DFT results

BaBi3O4TeI (Pmn21); r2SCAN; magnetic moment per atom: 0.00 μB/atom
LiYMgWN4 (Pna21); r2SCAN; magnetic moment per atom: 0.00 μB/atom
Hf31C16N16 (R3m); r2SCAN; magnetic moment per atom: 0.00 μB/atom
SnSi10N14 (P21/m); r2SCAN; magnetic moment per atom: 0.00 μB/atom
SbAsO4 (P21/m); r2SCAN+rVV10; magnetic moment per atom: 0.00 μB/atom
NdZn3Pb (I4mm); r2SCAN (remark: 4f moments left out); magnetic moment per atom: 0.00 μB/atom
Mn6Fe7 (R-3m); r2SCAN; magnetic moment per atom: 0.00 μB/atom
TiAg2 (P-3m1); optB86b-vdW; magnetic moment per atom: 0.00 μB/atom
NaCd2InS4 (I-42m); r2SCAN; magnetic moment per atom: 0.00 μB/atom
ordered Cs1.5K0.5ReN3 (Cm); r2SCAN; magnetic moment per atom: 0.00 μB/atom
AlMoO3 (Cm); HSE06; magnetic moment per atom: 0.00 μB/atom
TaMo2 (P-3m1); r2SCAN; magnetic moment per atom: 0.00 μB/atom
Sc5HfTi2N8 (P2/m); r2SCAN; magnetic moment per atom: 0.00 μB/atom
Sc4TaN5 (I4/m); r2SCAN; magnetic moment per atom: 0.00 μB/atom
potassium niobate (Cc); r2SCAN; magnetic moment per atom: 0.00 μB/atom
LiCa7Y2BiS4F16 (I4mm); r2SCAN+rVV10; magnetic moment per atom: 0.00 μB/atom
Ga2Te5 (Cmc21); r2SCAN+rVV10; magnetic moment per atom: 0.00 μB/atom
Ti4V4Fe14NiBeSi8 (F-43m); r2SCAN; magnetic moment per atom: 0.07 μB/atom
MnBeB3 (P21/m); r2SCAN; magnetic moment per atom: 0.00 μB/atom
KMn2FeO6 (C2/m); r2SCAN+U (remark: the magnetic order is undecided); magnetic moment per atom: 0.10 μB/atom
KNi2CoO6 (C2/m); r2SCAN+U; magnetic moment per atom: 0.00 μB/atom
GdAu3O6 (P-3m1); r2SCAN (remark: the magnetic order is undecided); magnetic moment per atom: 0.70 μB/atom
Ca2PbTi2Ta2O12 (P1); r2SCAN; magnetic moment per atom: 0.00 μB/atom
KNa2PO4 (P-421c); r2SCAN; magnetic moment per atom: 0.00 μB/atom